Calculated properties

According to LDA, a neutral Sn-on-Pb antisite (site 1 of 2) in Pb3SnS4 in R-3m (32-atom cell, from the pure elements) (remark: doubtful: it includes the strain energy of another functional's geometry) has a formation energy E_f of 0.20 eV.
According to r2SCAN+D3(BJ)-ATM, neutral In(Ga) in orthorhombic ordered In0.25Ga0.25Al0.5P in No. 25 (64-atom cell, chemical potentials of the pure elements) has a formation energy E_f of 0.40 eV.
According to r2SCAN+SOC, neutral v(Ta) in triclinic Ti8Ta2C5 in No. 2 (30-atom cell, chemical potentials of the pure elements) (remark: doubtful: it includes the strain energy of another functional's geometry) has a formation energy E_f of 4.00 eV.
According to r2SCAN, neutral B(i) in hexagonal Ta4Co3 in No. 191 (cobalt-rich, 28 atoms/cell) has a formation energy E_f of 0.28 eV.
At the MACE-MPA-0 (machine-learned potential) level, a neutral S-on-V antisite (14-fold site) in V2S in P4/nmm (24-atom cell, V-rich) (remark: doubtful: it includes the strain energy of another functional's geometry) shows a formation energy E_f of 1.90 eV.
At the PBEsol level, a neutral Y-on-Ca antisite in CaMg6Y in P4/mmm (32-atom cell, from the pure elements) shows a formation energy E_f of -0.08 eV.
At the HSE06 level, neutral v(Au) (site 1 of 5) in triclinic Mg2Au9 in No. 2 (magnesium-rich, 33 atoms/cell) (remark: doubtful: it includes the strain energy of another functional's geometry) shows a formation energy E_f of 0.43 eV.
According to r2SCAN+D3(BJ), neutral v(Cl) (3-fold site) in triclinic NaAgCl6 in No. 2 (32-atom cell, chemical potentials of the pure elements) (remark: doubtful: it includes the strain energy of another functional's geometry) has a formation energy E_f of 1.09 eV.
At the HSE06 level, a neutral Ti interstitial in Ti5Pd in P4/mmm (24-atom cell, Ti-rich) (remark: doubtful: it includes the strain energy of another functional's geometry) shows a formation energy E_f of 3.19 eV.
According to SevenNet-l3i5+D3(BJ) (machine-learned potential), a neutral Hg-on-Te antisite (site 3 of 3) in Hg7STe6 in I-4m2 (28-atom cell, from the pure elements) has a formation energy E_f of 0.96 eV.
At the PET-OMAD-S (machine-learned potential) level, a neutral N interstitial in Ag5Cu4 in P-3m1 (36-atom cell, Cu-rich) shows a formation energy E_f of 0.84 eV.
At the AM05 level, a neutral Sc vacancy in ScCoCuSn in F-43m (32-atom cell, from the pure elements) (remark: doubtful: it includes the strain energy of another functional's geometry) shows a formation energy E_f of 1.33 eV.
At the LDA level, neutral Se(Te) (site 1 of 3) in trigonal Cd6S2SeTe3 in No. 156 (36-atom cell, chemical potentials of the pure elements) shows a formation energy E_f of -0.43 eV.
According to PBEsol, a neutral Hf vacancy (next to 3 C) in Hf8Al2C3N3 in P-3m1 (48-atom cell, from the pure elements) has a formation energy E_f of 5.64 eV.
At the HSE06+D3(BJ) level, neutral Se(S) (site 3 of 3) in trigonal ordered PtS0.6Se1.2Te0.2 in No. 156 (45-atom cell, chemical potentials of the pure elements) (remark: doubtful: it includes the strain energy of another functional's geometry) shows a formation energy E_f of -0.06 eV.
At the OFR2 level, neutral O(i) in trigonal Zr6CoSi2 in No. 157 (27-atom cell, chemical potentials of the pure elements) (remark: doubtful: it includes the strain energy of another functional's geometry) shows a formation energy E_f of -4.12 eV.
At the MS2 level, a neutral Ru vacancy (next to 2 Nb, 5 Ru and 6 Ta) in Ta5NbRu6 in C2/m (24-atom cell, from the pure elements) (remark: doubtful: it includes the strain energy of another functional's geometry) shows a formation energy E_f of 2.80 eV.
At the SCAN level, neutral Pd(Ir) in tetragonal Ti3Ir2Pd in No. 123 (24-atom cell, chemical potentials of the pure elements) (remark: doubtful: it includes the strain energy of another functional's geometry) shows a formation energy E_f of 0.97 eV.
At the HSE06 level, a neutral Pd vacancy in Zr2Pt3PdSi4 in P-4m2 (40-atom cell, from the pure elements) (remark: doubtful: it includes the strain energy of another functional's geometry) shows a formation energy E_f of 1.68 eV.
According to SevenNet-l3i5 (machine-learned potential), neutral v(Co) in Heusler Co2MnGa in No. 225 (32-atom cell, chemical potentials of the pure elements) has a formation energy E_f of 0.88 eV.
According to r2SCAN, neutral v(C) (site 3 of 3) in monoclinic ordered Hf0.25Ti0.75MoC2 in No. 10 (32-atom cell, chemical potentials of the pure elements) has a formation energy E_f of -0.11 eV.
At the HSE06 level, neutral C(Si) (site 1 of 2) in trigonal TiMoSiC3 in No. 156 (48-atom cell, chemical potentials of the pure elements) (remark: doubtful: it includes the strain energy of another functional's geometry) shows a formation energy E_f of 5.40 eV.
According to optB88-vdW, neutral Na(Au) in cubic NaAu3TiTe4 in No. 215 (36-atom cell, chemical potentials of the pure elements) (remark: doubtful: it includes the strain energy of another functional's geometry) has a formation energy E_f of -1.01 eV.
At the HSE06 level, a neutral O vacancy (site 1 of 2) in NiCr2TiO6 in R3 (40-atom cell, from the pure elements) (remark: doubtful: it includes the strain energy of another functional's geometry) shows a formation energy E_f of 5.53 eV.